Computed values

DFT-r2SCAN predicts that the (100) surface of Ba4BiI5 in Immm (5.2 Å film) has a specific surface energy of 0.29 J m-2. DFT-r2SCAN predicts that the (100) surface of MgC2 in P42/mnm (15.7 Å film) has a specific surface energy of 1.15 J m-2. PET-OMat-S (machine-learned potential) gives a (001)-oriented surface of MnAl2Ge in Cmcm (11.8 Å thick film) a specific surface energy of 1.41 J m-2. optB86b-vdW predicts that the (010) surface of Pu in Fddd (6.9 Å film) (remark: doubtful: it includes the strain energy of another functional's geometry) has a specific surface energy of 2.45 J m-2. DFT-r2SCAN gives a (110)-oriented surface of Ca2CdSb2 in Pnma (7.7 Å thick film) a specific surface energy of 0.81 J m-2. vdW-DF3-opt2 gives a (100)-oriented surface of LiBa2AlS4 in P21/m (13.7 Å thick film) (remark: doubtful: it includes the strain energy of another functional's geometry) a specific surface energy of 0.74 J m-2. MS-B86bl predicts that a (10-10)-oriented surface of Sc6PtSe2 in P-62m (12.9 Å thick film) (remark: doubtful: it includes the strain energy of another functional's geometry) has a specific surface energy of 0.67 J m-2. MS0 gives a (001)-oriented surface of LiCaAs in Pnma (3.9 Å thick film) (remark: doubtful: it includes the strain energy of another functional's geometry) a specific surface energy of 0.75 J m-2. DFT-r2SCAN predicts that a (10-11)-oriented surface of HfNi6Si6 in P6/mmm (7.4 Å thick film) has a specific surface energy of 1.76 J m-2. DFT-PBEsol gives a (001)-oriented surface of Ta2Nb9 in C2/m (12.4 Å thick film) a specific surface energy of 2.76 J m-2. GAM gives the (10-10) surface of AuAg5 in P-62m (17.1 Å film) (remark: doubtful: it includes the strain energy of another functional's geometry) a specific surface energy of 0.69 J m-2. MACE-MPA-0 (machine-learned potential) predicts that a (010)-oriented surface of ordered W0.5Mo0.5Si0.5Ge1.5 in Cm (4.9 Å thick film) has a specific surface energy of 1.86 J m-2. PET-OMAD-S (machine-learned potential) predicts that a (0001)-oriented surface of HfGe2 in P6222 (16.3 Å thick film) has a specific surface energy of 1.63 J m-2. r2SCAN+D3(BJ)-ATM predicts that the (010) surface of Ti5Nb in Amm2 (4.9 Å film) (remark: doubtful: it includes the strain energy of another functional's geometry) has a specific surface energy of 2.13 J m-2. PET-OMAD-S+D3(BJ) (machine-learned potential) predicts that the (010) surface of SrZrPdTe3 in P21/m (8.2 Å film) has a specific surface energy of 1.08 J m-2. DFT (LDA) gives a (001)-oriented surface of YNi2Zn in Pmma (6.5 Å thick film) (remark: doubtful: it includes the strain energy of another functional's geometry) a specific surface energy of 1.16 J m-2. DFT-HSE06 predicts that the (001) surface of Y2HfP3 in I4/mmm (16.3 Å film) (remark: doubtful: it includes the strain energy of another functional's geometry) has a specific surface energy of 0.79 J m-2. DFT-r2SCAN predicts that the (010) surface of Ca2ZnNAs in P21/m (3.8 Å film) has a specific surface energy of 0.94 J m-2. DFT-PBEsol gives a (100)-oriented surface of Pt2Pd8Bi in C2/m (6.9 Å thick film) a specific surface energy of 2.25 J m-2. HISS predicts that a (001)-oriented surface of Pt3Sn4 in C2/m (10.8 Å thick film) (remark: doubtful: it includes the strain energy of another functional's geometry) has a specific surface energy of 0.96 J m-2. DFT-PBEsol predicts that a (001)-oriented surface of Cs3AuGe4 in Pmmn (12.2 Å thick film) has a specific surface energy of 0.44 J m-2. LAK gives a (001)-oriented surface of SnO2 in Fd-3m (6.7 Å thick film) (remark: doubtful: it includes the strain energy of another functional's geometry) a specific surface energy of 1.08 J m-2. PET-MAD-S 1.6 (machine-learned potential) predicts that a (101)-oriented surface of Sr4Zn in I4/m (14.9 Å thick film) has a specific surface energy of 0.53 J m-2. DFT-PBEsol gives a (001)-oriented surface of ZrBi in P4/nmm (12.5 Å thick film) a specific surface energy of 0.32 J m-2.